formula & space group & case & method & result & experimental value \\
\hline
AcFBrI & - & neutral actinium monovacancy in a sheet, 36-atom cell & HISS & theoretical widest gap near the Fermi level 2.270 eV; theoretical gap between filled and empty levels 1.876 eV; net spin moment of the cell 1 μB; largest spin moment on one atom 0.478 μB & - \\
Zn$_{2}$SiO$_{4}$ & R$\bar{3}$ & magnesium at the zinc position (site 2 of 2), 1 in 12 & HSE06 hybrid DFT & theoretical widest gap near the Fermi level 4.921 eV; theoretical gap between filled and empty levels 4.921 eV & undoped Zn2SiO4 (willemite, R-3): band gap = 5.4 eV \\